Computed values

Task: estimate the r2SCAN+rVV10 result for tetragonal Ca$_8$SnBi$_5$ [#82].
Answer: number of 5s electrons per tin atom in filled states 1.8, E$_F$-referenced center of mass of the occupied Sn 5s partial DOS -6.93 eV, number of 5p electrons per tin atom in filled states 3.6, E$_F$-referenced center of mass of the occupied Sn 5p partial DOS -1.39 eV, number of 6s electrons per bismuth atom in filled states 1.8 and E$_F$-referenced center of mass of the occupied Bi 6s partial DOS -10.13 eV

Task: estimate the HSE06 result for monoclinic C$_{14}$H$_{10}$ClNO$_2$ [#9].
Answer: calculated min. direct gap 3.87 eV and calculated band-gap energy (incl. SOC) 3.84 eV

Q: What does r2SCAN+rVV10 give for AuGa2Te4 [P-42m]?
A: The PDOS(E$_F$) of gold 5d orbitals per eV per atom of Au is 0.33, the PDOS(E$_F$) of gallium 4s orbitals per eV per atom of Ga is 0.013, the PDOS(E$_F$) of gallium 4p orbitals per eV per atom of Ga is 0.052, the PDOS(E$_F$) of tellurium 5s orbitals per eV per atom of Te is 0.008 and the PDOS(E$_F$) of tellurium 5p orbitals per eV per atom of Te is 0.64.

Q: What does r2SCAN give for orthorhombic Sr$_3$Cu$_2$Si$_3$ [#63]?
A: The ε$_2$^inter(3 eV) is 8.6 and the ε$_2$^inter(5 eV) is 6.0.

Task: estimate the r2SCAN+U result for CeGaSn2Cl8 [P-1].
Answer: mean Ce Bader volume 20.6 Å3, mean Ga Bader volume 25.2 Å3, mean Sn Bader volume 25.1 Å3 and mean Cl Bader volume 34.3 Å3

Task: estimate the r2SCAN result for Cs2YMg3F12 [R-3m].
Answer: electric field gradient V$_{zz}$ at Mg 0.40 ×10²¹ V/m², EFG asymmetry parameter η at the Mg site 0.76, Mg NQCC (absolute value) 1.95 MHz and highest pure quadrupole resonance frequency of magnesium 0.536 MHz

Task: estimate the r2SCAN+U result for orthorhombic NaCe(CO$_3$)$_2$ [#26].
Answer: total magnetic moment per atom 0.1 μB per atom

Q: What does r2SCAN give for tetragonal Sc$_2$Te [#139]?
A: The total magnetic moment per atom is 0.0 μB per atom.